Calculated properties

r2SCAN on HSE06 geometries gives Ga on Al's site next to N on O's site in α-Al2O3 in R-3c (charge +2, spin 1/2, about C1 symmetry) a net spin on all the Al atoms of 0.02 electrons, a net spin on all the Ga atoms of 0.00 electrons, a net spin on all the N atoms of 0.71 electrons and a net spin on all the O atoms of 0.28 electrons.
r2SCAN on HSE06 geometries gives the Zr–vacancy complex (Zr(Al)–V(Al)) in 2H-aluminium nitride (charge 0, spin 1, about Cs symmetry) a net spin on all the Al atoms of 0.01 electrons, a net spin on all the N atoms of 1.99 electrons and a net spin on all the Zr atoms of 0.01 electrons.